{"formula": "C18H10Br2N2O4", "sg": "P21/c, #14", "xc": "r2SCAN+rVV10", "CBM effective mass [m₀]": 6.70}
{"formula": "Ca2O6PtRu", "sg": "C2/m, #12", "xc": "r²SCAN", "incompressibility [GPa]": 187}
{"formula": "LaP3Si", "sg": "Pna21, #33", "xc": "r²SCAN", "theoretical band gap [eV]": 0.70}
{"formula": "F7Na3W", "sg": "Cm, #8", "xc": "r2SCAN+U", "hole mass 13° off the c-axis [m₀]": 31, "b-axis hole mass m_h,b [m₀]": 32}